PBE+D3(BJ) predicts that the (11-20) trigonal Al2NP surface (P3m1) (10.5 Å film) has a CBM depth below vacuum of 3.98 eV.
HSE03 gives a neutral tellurium vacancy (site 5 of 6) in a sheet of Bi3SbTe6 (20-atom cell) (remark: doubtful) a CBM depth below vacuum of 4.24 eV.
r2SCAN+D3(BJ) gives the (11-20) surface of MgHgSe2 (R3m) (4.3 Å film) a CBM depth below vacuum of 3.81 eV.
rev-vdW-DF2 predicts that an atomically thin sheet of monoclinic SnPtS2Se2 (Pm) (1 layer) (remark: doubtful) has a CBM depth below vacuum of 4.58 eV.